Simulation summary

- ceria (CeO2) [Fm-3m], Zr on Ce's site: DD-RSH-CAM (remark: less sure for a partly filled d or f shell; r2SCAN misplaces the host's 4f levels) (2+/3+) defect level above the top of the valence band 1.35 eV, (2+/3+) defect level below the bottom of the conduction band 3.78 eV, (0/2+) defect level above the top of the valence band 1.91 eV, (0/2+) defect level below the bottom of the conduction band 3.23 eV
- Ga3AlP4 [P-43m], Na on Al's site, an ordered alloy: HSE06 hybrid DFT (1-/0) defect level above the top of the valence band 0.49 eV, (1-/0) defect level below the bottom of the conduction band 1.80 eV, (2-/1-) defect level above the top of the valence band 0.82 eV, (2-/1-) defect level below the bottom of the conduction band 1.46 eV